tetragonal dicopper oxide (Cu2O) [P4_32_12] by DFT-r2SCAN (remark: doubtful) -> theoretical density 6.196 g/cm3, c 11.15 angstrom; vs observed: Cu2O (phase not stated): density 6 g/cm³ (cubic crystals)